At the r2SCAN meta-GGA level, an H atom (of a hydroxyl; nearest O at 0.983 and 1.85 Å; its O has Zn at 1.93 Å (which has 4 O), Zn at 2.06 Å (3 O), In at 2.34 Å (6 O)) at interstitial H (charge -1; as a hydroxyl; nearest metals Zn at 2.2 Å, Zn at 2.4 Å, Zn at 2.4 Å, In at 2.6 Å and Zn at 2.7 Å) in a-In-Zn-O (cation ratio In:Zn = 1:3) (remark: such values missed their lab check, which had only other elements; a learned potential made the glass; it may ionize in a larger cell; metals trap two of the electrons, and in HSE06 such forms are almost never as stable as charge +1; includes a lasting rearrangement of the glass) shows a NQCC C_Q for ²H of 0.235 MHz and an electric-field-gradient (EFG) asymmetry η of 0.08.
At the LAK on r²SCAN geometries level, an O atom (bonded to 3 In and 1 Zn at 2.01 to 2.23 Å) in a-In-Zn-O (cation ratio In:Zn = 2:1) (melt-quench model no. 2, without defects) (remark: such values missed their lab check; a learned potential made the glass) shows a ¹⁷O quadrupole coupling constant (C_Q) of -2.04 MHz.
According to HSE06 hybrid DFT, near-interfacial V_O defect containing 2 added H atoms, a-HfO2 on a-InGaZnO4 (d_int = 2.4 Å (in a-InGaZnO4, from interface #1)) (remark: one site in one model) has a spin-only total magnetic moment of the supercell, charge state +1 of 1 Bohr magnetons and a largest Hirshfeld atomic magnetic moment, on In, in charge state +1 of 0.40 Bohr magnetons.
At the ωB97M-V//ωB97X-D3(BJ) level, gaseous HfCp(OH)3 (name: (cyclopentadienyl)trihydroxohafnium) (remark: not checked against measurements; the ion is at best metastable) shows an adiabatic electron affinity of -0.81 eV and a VDE of the anion of 1.04 eV.
At the r2SCAN meta-GGA level, F at the Σ3 (112)[1-10] symmetric tilt grain boundary of bcc Mo (A = 0.73 nm² per solute) (remark: not checked against measurements) shows a solute energy at the most stable free-surface site on either side of the fracture, relative to substitutional solution in bulk Mo (negative = segregates) of -5.96 eV.
At the ωB97M-V/SMD//B3LYP-D4 with no outer waters and a literature proton hydration energy level, the aqueous equilibrium [MnO2(OH)2] ⇌ [MnO3(OH)]⁻ + H⁺ (remark: this method missed its lab check; the method's mean absolute error on like measurements is 4.1 log units) shows an acid ionization constant (pK_a) at 25 °C of -2.1 and a standard Gibbs free energy change for the reaction at 25 °C of -12.1 kJ mol⁻¹.
According to HSE06 ΔSCF, an O atom (bonded to 2 Si at 1.61 to 1.62 Å with an angle of 158°; 3.3 Å from the defect's centre; 0.7 Å into the amorphous SiO2 from the interface) at an N dangling bond (backed by two Si) with O in place of the N (charge 0; 1.9 Å into the amorphous SiO2 from the interface) in a stack of model of the nitrided Si(001)–SiO2 interface (remark: atoms' shifts narrowly missed their lab check; one small model of the interface) has an O 1s binding energy shift with respect to the same atom without the defect of -0.15 eV.
According to HSE06 hybrid DFT, an O vacancy in a stack of orthorhombic Hf0.5Zr0.5O2 between TiN(111) electrodes (o-Hf0.5Zr0.5O2, interface 1, distance to outer electrode plane 4.4 Å, first shell 2 Hf + 1 Zr, 6.3×10¹³/cm²) (remark: one site in one model; includes a false magnetism of the electrode; far spins add noise; not checked against measurements) has a formation energy at the Fermi energy of the electrode, using the O2 molecule as the chemical potential reference of 5.89 eV, a reaction energy for O scavenging from this site by the electrode, interstitial incorporation in its interior (negative = exothermic) of 7.17 eV, a reaction energy for O scavenging from this site by an existing N vacancy in the electrode (negative = exothermic) of 1.51 eV and a ΔE_seg of O from this site to the nearer interface (negative = favourable) of 0.42 eV.
According to r²SCAN on HSE06 geometries, a Ti atom occupying a Ga lattice site adjacent to a missing Ga atom in beta-Ga2O3 (C2/m) (charge 0, spin 1, on the Ga site with 4 O at a mean 1.84 Å and the Ga site with 4 O at a mean 1.84 Å, about C2h symmetry, nucleus: Ti with 6 O at 1.96 to 1.97 Å, part of the defect, 3.71 Å from the atom with the most spin) has a site spin magnetisation (Voronoi-cell integration) of -0.001 electrons.
At the transition-state theory on ωB97M-V//r²SCAN+rVV10 level, the reaction O-H* + Ru(EtCp)2 → O-Ru(EtCp)* + EtCpH (Ru(EtCp)2 = bis(ethylcyclopentadienyl)ruthenium) at a full inhibitor layer of (3-aminopropyl)triethoxysilane (bound by APTES + H* → SiC7H18NO2* + C2H6O; 1.4 per nm²) on amorphous SiO2 film surface with an areal OH density of 4.1/nm² (cell footprint 1.45 nm², gas pressure set to 10 Pa) (remark: not checked against measurements; one patch of a glass that a learned potential made; the separated products may be too high; the slab has a lower form; with estimated vibrations) shows a kB T² d ln k_des/dT for the gaseous product at 250 °C of 0.49 eV and a log10[k_des(product) (s⁻¹)] at 250 °C of 13.0.
At the optB88-vdW//rev-vdW-DF2 level, CH3CH2CH2CH adsorbed on Si-terminated TiSi(210) (axes b < c < a) (remark: the same calculation in rev-vdW-DF2 missed its lab check) shows an energy of formation from CH4(g) and H2(g) of 2.11 eV.
At the r²SCAN+rVV10//rev-vdW-DF2 level, the reaction SiCl* → Cl* + Si* on Si/Ti-terminated C54-TiSi2(131) (axes a < b < c) (remark: not checked against measurements) shows a ΔE_rxn (species adsorbed separately) of -0.97 eV.
At the ωB97X-D3(BJ) level, gaseous Si(SiMe3)F3⁺ (doublet, cation of: trifluoro(trimethylsilyl)silane) shows a central-atom Hirshfeld charge q(Si) of 0.69 e, a Hirshfeld charge on the trimethylsilyl ligand of 0.68 e, a Hirshfeld charge q(F) per atom of -0.12 e, a Hirshfeld spin population on the central Si atom of 0.38, a Hirshfeld spin population on the trimethylsilyl ligand of 0.46 and a Hirshfeld spin density on each fluorine atom of 0.06.
According to optB88-vdW//r²SCAN+rVV10, MoO2Cl2 adsorbed on a full inhibitor layer of ethanol (bound by EtOH + OH* → C2H5O* + H2O; 5.9 per nm²) on amorphous HfO2 with 6.7 OH per nm² (1.19 nm² cell) (remark: not checked against measurements; one patch of a glass that a learned potential made) has an energy of molecular adsorption, with negative values meaning bound of -0.69 eV.
According to optB88-vdW//rev-vdW-DF2, the reaction NO* → N* + O* on Ni/Si-terminated NiSi(010) (axes b < a < c) (remark: not checked against measurements) has a ΔE_rxn (species adsorbed separately) of -3.10 eV.
At the LAK on r²SCAN geometries level, an In atom (bonded to 5 O; 3.65 Å from the defect) at an O vacancy (charge 0; the missing O was bonded to 1 In, 1 Ga and 2 Zn; nearest metals In at 1.7 Å, Zn at 1.9 Å, Zn at 2.1 Å, Ga at 2.6 Å and In at 3.3 Å) in amorphous-phase InGaZnO4 (remark: such values missed their lab check, which had only other elements; a learned potential made the glass) shows a quadrupole coupling constant C_Q of ¹¹⁵In of 169 MHz.